Calculated properties

r2SCAN on r2SCAN+rVV10 geometries predicts that intact adsorbed Co(CO)3(NO) on bare NiSi(010), in the setting Pnma, whose b is the shortest axis (coverage 0.89 per nm²) (remark: the thin slab distorts; the surface is metastable, as it has a lower form; partly dissociated, with a bond stretched by over 18%; a bond of the surface opens) has a work function of the adsorbate-covered surface of 5.16 eV.
r2SCAN on r2SCAN+rVV10 geometries predicts that reacted SiI4 (split into ISi (on Ru) and 3 × I (on Ru)) on pristine RuAl(110) (adsorbed at an areal density of 1.00/nm²) (remark: other products may be lower) has a work function of the adsorbate-covered surface of 4.62 eV.
r2SCAN on r2SCAN+rVV10 geometries gives intact adsorbed COS on uncovered (111) face of rhodium (adsorbed at an areal density of 1.01/nm²) (remark: at best metastable, as a reacted form is lower) a work function of the adsorbate-covered surface of 4.80 eV.
r2SCAN on r2SCAN+rVV10 geometries predicts that reacted tricarbonyl(1,3-cyclohexadiene)ruthenium (split into C8H8O2Ru (on Mo and O) and CO (on Mo)) on Mo(110), with half a layer of O in threefold hollows (2×1) (coverage 0.89 per nm²) (remark: other products may be lower) has a work function of the adsorbate-covered surface of 4.71 eV.
r2SCAN on r2SCAN+rVV10 geometries predicts that intact adsorbed SiH4 on TaN(100) (cubic, clean, distorted) (adsorbed at an areal density of 0.65/nm²) (remark: the thin slab distorts; the surface is metastable, as it has a lower form; at best metastable, as a reacted form is lower) has a work function of the adsorbate-covered surface of 3.33 eV.
r2SCAN on r2SCAN+rVV10 geometries gives intact adsorbed SiHCl3 on bare Ru(0001) (coverage 0.99 per nm²) (remark: at best metastable, as a reacted form is lower) a work function of the adsorbate-covered surface of 3.79 eV.
r2SCAN on r2SCAN+rVV10 geometries predicts that intact adsorbed N2O on Ir(111) surface with a 1/4 ML (2×2) oxygen overlayer in fcc hollow sites (adsorbed at an areal density of 0.98/nm²) (remark: at best metastable, as a reacted form is lower) has a work function of the adsorbate-covered surface of 5.44 eV.
r2SCAN on r2SCAN+rVV10 geometries gives reacted trisilylamine (split into H7NSi3 (on Al and Ni) and 2 × H (on Ni)) on pristine NiAl(110) (adsorbed at an areal density of 1.08/nm²) (remark: other products may be lower) a work function of the adsorbate-covered surface of 4.29 eV.
r2SCAN on r2SCAN+rVV10 geometries gives reacted H2O2 (split into 2 × OH (on Cu)) on uncovered (111) face of copper (adsorbed at an areal density of 1.14/nm²) (remark: other products may be lower) a work function of the adsorbate-covered surface of 4.25 eV.
r2SCAN on r2SCAN+rVV10 geometries gives intact adsorbed pyridine on clean CoSi2(111) with the surface stacking sequence Si/Co/Si (adsorbed at an areal density of 0.91/nm²) a work function of the adsorbate-covered surface of 3.56 eV.
r2SCAN on r2SCAN+rVV10 geometries gives intact adsorbed tricarbonyl(1,3-cyclohexadiene)ruthenium on pristine TiN(100) (adsorbed at an areal density of 0.86/nm²) a work function of the adsorbate-covered surface of 3.05 eV.
r2SCAN on r2SCAN+rVV10 geometries gives the adsorbed product of the step MoOCl4 → MoOCl3* + Cl* on uncovered (110) face of tungsten (adsorbed at an areal density of 0.88/nm²) (remark: not fully relaxed in its magnetic state; the product may have lower forms) a work function of the adsorbate-covered surface of 4.57 eV.